Simulation summary

Within r2SCAN on r2SCAN+rVV10 geometries, the adsorbed product of the step O-Hf(NEtMe)3* + O → O-Hf(NEtMe)2(NMeCHMe)* + OH (earlier: Hf(NEtMe)4 binds at O-H and loses NEtMe as HNEtMe) on hydroxylated monoclinic HfO2(-111) surface (2.3 terminal OH/nm², 2.3 bridging OH/nm²) (at a coverage of 0.76/nm²) (remark: the product may have lower forms) is found to have a change in the vacuum energy level from the adsorbate-free to the adsorbate-covered surface of -0.64 eV.